quartz (silica) [No. 154], Bᵢ defect, charge-state-specific ground-state geometry
functional: HSE
remark: not checked against measurements
relaxation volume at charge -1, Fermi level at the top of the valence band: 27.4 Å3
relaxation volume in charge state -1 with the Fermi level at the conduction band minimum: 10.6 Å3
change in formation energy per unit tensile biaxial strain in the (001) plane for charge state -1 with the Fermi level at the valence band maximum: -123 meV/%
strain sensitivity of the defect formation energy under [100] uniaxial tensile stress, signed minimum over orientations (q = -1, Fermi level at VBM): -90 meV/%
upper limit over orientations of the formation energy vs. tensile strain slope, uniaxial stress along [100], charge -1, Fermi energy at the valence band edge: -35 meV/%

amorphous gallium-zinc oxide (1:5 Ga:Zn), Zn atom (neighbours O at 1.94, 1.95, 2.09 and 2.26 Å; nearest metal Zn at 2.78 Å; 2.32 Å from the defect) at an O vacancy (charge +1; the missing O was bonded to 4 Zn; nearest metals Zn at 1.8 Å, Zn at 2.3 Å, Zn at 2.5 Å, Zn at 2.7 Å and Zn at 3.1 Å)
functional: r²SCAN
remark: not checked against measurements; a learned potential made the glass; it may ionize in a larger cell; the isotropic part lacks core polarization; this form is never the stable one in HSE06
⁶⁷Zn isotropic hf coupling: 12.3 MHz
smallest-magnitude ⁶⁷Zn A-tensor principal component: 10.3 MHz
zinc-67 principal hyperfine parameter A of intermediate magnitude: 11.4 MHz
principal value of A(⁶⁷Zn) with the largest magnitude: 15.2 MHz

HNMe2 adsorbed on bare monoclinic ZrO2(-111), adsorbed without dissociation, 0.75/nm²
functional: r2SCAN+rVV10
shortest N(adsorbate)-Zr(surface) bond length: 2.40 Å
largest change in C-N bond length on adsorption: 0.020 Å
largest change in C-H bond length on adsorption: -0.013 Å
largest change in N-H bond length on adsorption: 0.012 Å

perovskite SrTiO3 with 1 Zn for Ti and 2 Ta for Ti in 4 formula units, lowest arrangement found, stress-free, space group P1
functional: DD-PBE0 on r2SCAN+rVV10 geometries
remark: not checked against measurements
computed bandgap energy: 3.12 eV

gas-phase reaction e + (CuH)2 → e + CuH⁺ + CuH⁻
functional: ωB97M-V//ωB97X-D3(BJ)
remark: not checked against measurements; the double hybrid and the other functionals disagree
thermodynamic threshold (T = 0 K): 10.26 eV

polar orthorhombic (Pca21) Hf0.5Zr0.5O2 with Mg on 3.12% of the cation sites and compensating vacancies on 1.56% of the O sites, (001) film at -2% biaxial strain, one quasi-random Zr16Hf15MgO63 cell, uniform polarization reversal through the tetragonal structure
functional: HSE06 on r2SCAN+rVV10 geometries
computed bandgap energy (at the transition state): 5.60 eV

gas-phase reaction SbI3 + NH3 → SbI2(NH2) + HI
functional: transition-state theory on CCSD(T)//ωB97M-V
remark: not checked against measurements; the saddle lies below the separated products; the barrier from the reactants' complex may be much higher
log10(k′/s⁻¹), with k′ the pseudo-first-order rate constant at 100 Pa co-reactant and 200 °C: -5.0
log10(k′/s⁻¹), with k′ the pseudo-first-order rate constant at 100 Pa co-reactant and 300 °C: -3.6
log10(k′/s⁻¹), with k′ the pseudo-first-order rate constant at 100 Pa co-reactant and 400 °C: -2.5

amorphous In-Ga-Zn oxide (In:Ga:Zn = 1:1:2), In atom (bonded to 5 O at 2.05 to 2.32 Å), defect-free, quenched sample 6
functional: HSE06 on r2SCAN geometries
remark: such values missed their lab check, which had only other elements; a learned potential made the glass
¹¹⁵In NMR quadrupolar coupling parameter C_Q: 331 MHz

conversion of surface-bound cyclo[C(CH₂CH₂)CHCHCHCH] to cyclo[C(CHCH₂)CHCHCHCH] by O adatoms, with OH* as co-product, on Mo(110)
functional: r2SCAN+rVV10//rev-vdW-DF2
remark: not checked against measurements
energy change of the surface reaction, each species adsorbed on its own: 0.18 eV

MoO₂(NH₂)⁺ + NH₂⁻ channel in the electron-impact ion-pair dissociation of gas-phase MoO₂(NH₂)₂
functional: CCSD(T)//ωB97X-D3(BJ)
remark: not checked against measurements; some of this molecule's thresholds have a large triples correction
thermodynamic threshold (T = 0 K): 11.50 eV

unpassivated W(110) surface, reaction N2H4 → NHNH2* + H* (dissociative adsorption), periodic surface cell, 1.13 nm²
functional: rev-vdW-DF2//r2SCAN+rVV10
remark: r2SCAN+rVV10 missed its lab check on barriers
activation energy from the adsorbed state: 0.61 eV
apparent activation energy (TS relative to the separated reactants): -1.23 eV
reverse barrier: 1.91 eV

bare Si0.5Ge0.5(100), with buckled dimers (p(2×2)), SiHCl3 adsorbed, 1.22 nm² cell
functional: transition-state theory on rev-vdW-DF2//r2SCAN+rVV10
remark: not checked against measurements; one random arrangement of the alloy
150 °C rate constant for desorption as the intact molecule, as log10(k/s⁻¹): 12.5

amorphous In-Ga-Zn oxide (In:Ga:Zn = 2:1:3), O atom (neighbours Zn at 1.92 Å (which has 4 O), Zn at 1.93 Å (4 O), Zn at 1.94 Å (3 O), Zn at 2.11 Å (5 O); 5.51 Å from the defect) at an O vacancy (charge +1; the missing O was bonded to 3 In and 1 Zn; nearest metals In at 2.3 Å, In at 2.4 Å, Zn at 2.5 Å, In at 2.8 Å and Ga at 3.0 Å)
functional: HSE06 on r2SCAN geometries
remark: not checked against measurements; a learned potential made the glass; this form is never the stable one in HSE06
¹⁷O isotropic hyperfine coupling constant: -35.7 MHz
¹⁷O HFC tensor principal value of least magnitude: -25.5 MHz
oxygen-17 principal hyperfine parameter A of intermediate magnitude: -25.7 MHz
principal ¹⁷O hyperfine coupling constant of largest magnitude: -56.0 MHz

a 6-atom Cu cluster on β-Si3N4(10-10) with 4.5 NH2 and 4.5 NH per nm², lowest heaped or upright form
functional: r2SCAN+rVV10
r_min(Cu-Cu) within the cluster: 2.26 Å
minimum distance to surface N atoms: 1.98 Å
Bader net charge on the supported cluster (positive = electron-deficient): -0.10 e
net spin magnetisation of the cluster by Hirshfeld partitioning: 0.0 μ_B
adhesion energy relative to the free cluster frozen in its supported geometry (positive = bound): 3.83 eV

YNi4P2 [P42/mnm], r2SCAN structure
functional: LAK
ρλ along the a axis at constant λ: 18.5 ×10⁻¹⁶ Ω m²
ρλ along the c axis at constant λ: 13.3 ×10⁻¹⁶ Ω m²
resistivity × mean free path (constant MFP, based on direction-averaged conductivity): 16.4 ×10⁻¹⁶ Ω m²

clean (111) facet of Cu, reaction SiMe3(NHSiMe3) → C6H18NSi2* + H* (by C-H scission; SiMe3(NHSiMe3) = hexamethyldisilazane), simulation cell cross-section 0.88 nm²
functional: rev-vdW-DF2//r2SCAN+rVV10
remark: r2SCAN+rVV10 missed its lab check on barriers; crowded by its periodic images
activation barrier from the adsorbed state: 1.38 eV
apparent barrier (transition state vs. separated reactants): 0.75 eV

amorphous In-Ga-Zn-O (In:Ga:Zn = 1:3:2), Ga atom (neighbours O at 1.85, 1.85, 1.87 and 2.00 Å; nearest metal Ga at 2.91 Å), no defects, quench #2
functional: HSE06 ΔSCF on r2SCAN geometries
remark: not checked against measurements; a learned potential made the glass
Ga 2p XPS binding energy shift vs. the mean over Ga atoms in the defect-free film: -0.15 eV

InGaZnO₄ (amorphous, quench rate = 270 K/ps), O atom (bonded to 2 In and 2 Zn; 3.87 Å from the defect) at interstitial H (charge +1; as a hydroxyl; nearest metals Ga at 2.3 Å, Zn at 2.5 Å, Zn at 2.7 Å, In at 2.8 Å and In at 3.5 Å)
functional: HSE06 on r2SCAN geometries
remark: such values missed their lab check; a learned potential made the glass; includes a lasting rearrangement of the glass
¹⁷O quadrupolar coupling constant C_Q: -2.14 MHz

diamond cubic silicon [No. 227], (Sn_{Si}–Cᵢ) defect complex, charge -1, spin 1/2, about Cs symmetry, nucleus: Sn with 4 Si at 2.55 to 2.63 Å, part of the defect, 3.24 Å from the atom with the most spin
functional: r2SCAN on HSE06 geometries
remark: probably depends on the cell's size
local spin population from Voronoi analysis: 0.023 electrons

monoclinic hafnium oxide, (F_{O}–Hᵢ) defect complex, O sublattice position coordinated by 3 Hf atoms, mean separation 2.08 Å, total spin magnetization 1 μB (charge state -1), 0 μB (charge state -2), metastable state of the -2 defect
functional: r²SCAN
remark: one charge is never the lowest (negative U); one charge would lose its carrier to a band; such energies were too low in their lab check
vertical photoionisation energy for electron release from charge state -2: 0.36 eV

the gas-phase dissociative electron attachment e⁻ + W(NtBu)2 → W(NtBu)⁻ + NtBu
functional: B2GP-PLYP-D3(BJ)//ωB97X-D3(BJ)
remark: not checked against measurements
thermodynamic threshold (T = 0 K): 5.26 eV

OH⁻-mediated cleavage of the Si-O bond of Si(OCH₃)₂(CH₂CH₂CH₃)-OCH₃ in water, microsolvated by 3 extra waters, 1 mol/L etchant, associative route
functional: r2SCAN-D4/SMD//B3LYP-D4
remark: this method missed its lab check; the change with temperature is unreliable
log10 of the Eyring rate constant per bond (s⁻¹) at 80 °C and 1 M etchant: -0.3

tetragonal (P42/nmc) HfO₂ co-doped with La on 3.12% and Al on 3.12% of the cation sites, with compensating vacancies on 1.56% of the O sites, fully relaxed, single Hf₃₀LaAlO₆₃ SQS
functional: HSE
remark: not checked against measurements; the tetragonal cell is distorted, and is tetragonal only on average
computed bandgap energy (counting any defect levels): 5.96 eV

Al₀.₇₅Sc₀.₂₅N (wurtzite), Zn content 8.33% and Hf content 8.33% of cation sites, fully relaxed, single Al₂₈Sc₁₂Hf₄Zn₄N₄₈ SQS
functional: r2SCAN+rVV10
piezoelectrically stiffened longitudinal sound velocity along the c axis: 7.75 km/s